Calculations on rhombohedral K5H4F in No. 166 (+1.2% shear strain between [0001] and [11-20]) with SevenNet-0 (machine-learned potential) yield an energy relative to the unstrained cell of 0.113 meV/atom and a shear stress of 0.135 GPa.

With DFT (r2SCAN), we obtain for MgCd4O5 in I4/m (+2% biaxial strain in the (100) plane) an energy relative to the unstrained cell of 6.434 meV/atom and a mean in-plane stress, positive in tension of 3.996 GPa.

With PET-OMAD-S (machine-learned potential), we obtain for wurtzite InSb in P63mc (-4.5% biaxial strain in the (0001) plane) an energy relative to the unstrained cell of 39.45 meV/atom and a mean in-plane stress, positive in tension of -4.264 GPa.

Calculations on rhombohedral Al4PAs2Sb in No. 160 (+3% uniaxial strain along [0001]) with GFN1-xTB (tight binding) yield an energy relative to the unstrained cell of 6.282 meV/atom and a uniaxial stress, positive in tension of 3.042 GPa.